Computed values

[r2SCAN+rVV10] α-cristobalite SiO₂(101) surface with a single-silanol density of 4.9 nm⁻², reaction O-HfCl2(OH)* + H2O → O-HfCl(OH)2* + HCl (co-reactant's ligand exchange; following O-H* + HfCl4 → O-HfCl3* + HCl and then O-HfCl3* + H2O → O-HfCl2(OH)* + HCl; the grafted Hf is bonded to one O and one OH of the surface), 1.63 nm² supercell: H-Cl distance at the transition state (a bond that the reaction forms) = 1.41 Å, Hf-O distance at the transition state (a bond that the reaction forms) = 2.00 Å, O-H distance at the transition state (a bond that the reaction breaks) = 1.41 Å, Hf-Cl distance at the transition state (a bond that the reaction breaks) = 3.01 Å, lower bound on the transition state's imaginary frequency = 222 cm-1
[r2SCAN+rVV10] otherwise H-passivated Si(001)-2×1 surface, reaction H* + Cl* → HCl(g) (recombinative desorption) at neighbouring atoms of two dimers in one row (Si-H and Ge-Cl), 2.36 nm² supercell (remark: the saddle may be that of another motion): H-Cl distance at the transition state (a bond that the reaction forms) = 1.29 Å, Si-H distance at the transition state (a bond that the reaction breaks) = 4.35 Å, Ge-Cl distance at the transition state (a bond that the reaction breaks) = 2.94 Å, lower bound on the transition state's imaginary frequency = 122 cm-1
[r2SCAN+rVV10] hydroxylated (0001) surface of α-Al₂O₃ with a bridging OH density of 15.3 nm⁻², reaction O-H* + O-AlCl2* → (O)2AlCl* + HCl (later ligand exchange; following O-H* + AlCl3 → O-AlCl2* + HCl; the grafted Al is bonded to one O and two OH of the surface), 1.37 nm² supercell (remark: the saddle covers only part of the step): H-Cl distance at the transition state (a bond that the reaction forms) = 1.65 Å, O-H distance at the transition state (a bond that the reaction breaks) = 1.13 Å, Al-Cl distance at the transition state (a bond that the reaction breaks) = 3.39 Å, lower bound on the transition state's imaginary frequency = 48 cm-1